Task: estimate the r²SCAN result for ZnAgPd6 (P4/mmm, tetragonal).
Answer: mean interband ε2 from 800 to 2500 nm 33

Q: What does r²SCAN give for CaPdZnSn2 (I-4m2)?
A: The mean interband ε2 from 800 to 2500 nm is 18.

Q: What does r²SCAN give for HfNiRhPt (Pmmm)?
A: The mean interband ε2 from 800 to 2500 nm is 20.

Task: estimate the r²SCAN result for Cu6Pt6Y (Immm, orthorhombic).
Answer: mean interband ε2 from 800 to 2500 nm 48

Task: estimate the r²SCAN result for Zn3Ag6Sr2 (R-3c, rhombohedral).
Answer: mean interband ε2 from 800 to 2500 nm 35

Task: estimate the r²SCAN result for InRu4Zr5 (P4/mmm, tetragonal).
Answer: mean interband ε2 from 800 to 2500 nm 47

Task: estimate the r²SCAN result for LaAu11Al (C2/m).
Answer: mean interband ε2 from 800 to 2500 nm 52

Q: What does r²SCAN give for Pt8Ge2B (C2/m, monoclinic)?
A: The mean interband ε2 from 800 to 2500 nm is 51.